DFT results

Task: estimate the r²SCAN+rVV10 shifted to the HSE06 gap result for RaAcAgS3 (space group C2/m).
Answer: refractive index at long wavelengths 2.34, electronic permittivity 5.46, refractive index at 589 nm 2.50, birefringence at long wavelengths 0.040, birefringence at 589 nm 0.101 and onset of direct absorption at 1 per μm 2.37 eV

Q: What does r²SCAN+rVV10 shifted to the HSE06 gap give for monoclinic TiCs2I4Cl2 (space group #12)?
A: The refractive index at long wavelengths is 2.19, the electronic permittivity is 4.78, the refractive index at 589 nm is 3.28, the birefringence at long wavelengths is 0.226, the birefringence at 589 nm is 2.167 and the onset of direct absorption at 1 per μm is 2.06 eV.